Simulation summary

Within DFT (PBEsol), the V_Ti (q = 0) defect (15-fold site) in Ti3GeN [Cmcm] (30-atom cell) is found to have a density of states within about 0.4 eV of the Fermi level of 0.617 states/eV per atom.

Within r2SCAN+SOC, Ti substituting for Pt in L11 PtCu [R-3m] (1 in 16) is found to have a density of states within about 0.4 eV of the Fermi level of 0.505 states/eV per atom.

Within rev-vdW-DF2, the As_S defect (next to 3 Mo) in TaMoS4 [P-6m2] (1 in 16) is found to have a density of states within about 0.4 eV of the Fermi level of 0.519 states/eV per atom.

Cu substituting for Pd in MgPdNiIn [F-43m] (12.5% Cu) was studied in WC, where its density of states within about 0.4 eV of the Fermi level equals 0.492 states/eV per atom.

Within TM, WAlO4 [P21/c] is found to have a density of states within about 0.4 eV of the Fermi level of 0.464 states/eV per atom.

Within r2SCAN meta-GGA, the Pd_Mg (q = 0) defect in MgZrPdCu [F-43m] (32-atom cell) is found to have a density of states within about 0.4 eV of the Fermi level of 0.653 states/eV per atom.

Within DFT (PBEsol), the Au_Y (q = 0) defect in YAu6Al [C2/m] (32-atom cell) is found to have a density of states within about 0.4 eV of the Fermi level of 0.328 states/eV per atom.

Within r2SCAN meta-GGA, a neutral Fe vacancy (site 1 of 5) in Fe7NiB4 [Amm2] (36-atom cell) is found to have a density of states within about 0.4 eV of the Fermi level of 0.439 states/eV per atom, a spin polarisation near the Fermi level of -40.21 %, a net spin moment of the cell of 47.5 μB and a largest spin moment on one atom of 2.709 μB.

Within SOGGA, TaMoRuRh5 [Amm2] is found to have a density of states within about 0.4 eV of the Fermi level of 0.635 states/eV per atom.

Nb4TeS7 [P3m1] was studied in DFT-LDA, where its density of states within about 0.4 eV of the Fermi level equals 0.550 states/eV per atom.

A neutral In-on-Cu antisite (site 2 of 2) in Cu6InGa [P-6m2] (24-atom cell) was studied in DFT-LDA, where its density of states within about 0.4 eV of the Fermi level equals 0.295 states/eV per atom.

Within DFT-LDA, a neutral Ti vacancy (site 7 of 7) in Ti7VC2N6 [P1] (32-atom cell) is found to have a density of states within about 0.4 eV of the Fermi level of 0.380 states/eV per atom.